Calculated properties

Si2CN4 [Aea2], Ru on C's site | HSE06 (remark: a charge may not be stable; a further charge may be stable; the carriers may be the host's own) | highest stable defect charge state 2 e
amorphous form of InGaZnO4, In atom (neighbours O at 2.07, 2.11, 2.19, 2.27, 2.28 and 2.33 Å; nearest metal Zn at 2.99 Å; 6.43 Å from the defect) at an O vacancy holding one H (charge 0; as H on metal; the missing O was bonded to 1 In, 2 Ga and 1 Zn; nearest metals Ga at 1.8 Å, Zn at 2.1 Å, In at 2.3 Å, Ga at 2.4 Å and In at 3.3 Å) | HSE06 on r2SCAN geometries (remark: not checked against measurements; a learned potential made the glass; it may ionize in a larger cell; this method's Ga and In couplings were 30 to 70% too small in two measured radicals; the isotropic part lacks core polarization; this form is never the stable one in HSE06) | isotropic hyperfine parameter a for In-115 61.9 MHz | principal hyperfine parameter A_ii of ¹¹⁵In (smallest in magnitude) 60.7 MHz | intermediate-magnitude principal value of the ¹¹⁵In hyperfine tensor 61.1 MHz | ¹¹⁵In hyperfine coupling tensor principal component (largest in magnitude) 63.9 MHz